1. Heusler SnCo2Sc: r2SCAN meta-GGA pressure dependence ∂ν_i/∂P of the highest-frequency vibration 3.1 cm-1/GPa, Grüneisen parameter of the highest-frequency mode 1.47, min. Grüneisen γ (modes ≥ 50 cm-1) 1.47, bulk modulus of elasticity 126 GPa
2. Zn2V3N in P4132, no. 213: r2SCAN meta-GGA pressure dependence ∂ν_i/∂P of the highest-frequency vibration 5.2 cm-1/GPa, Grüneisen parameter of the highest-frequency mode 1.75, min. Grüneisen γ (modes ≥ 50 cm-1) 1.19, bulk modulus of elasticity 209 GPa
3. Ta3HfC4 in Pm-3m, no. 221: r2SCAN meta-GGA pressure dependence ∂ν_i/∂P of the highest-frequency vibration 2.7 cm-1/GPa, Grüneisen parameter of the highest-frequency mode 1.30, min. Grüneisen γ (modes ≥ 50 cm-1) 1.3, bulk modulus of elasticity 315 GPa
4. 2H-niobium diselenide in P63/mmc, no. 194: r2SCAN+rVV10 pressure dependence ∂ν_i/∂P of the highest-frequency vibration 3.0 cm-1/GPa, Grüneisen parameter of the highest-frequency mode 0.36, min. Grüneisen γ (modes ≥ 50 cm-1) 0.2, bulk modulus of elasticity 36 GPa [experimental value: bulk modulus 41 GPa]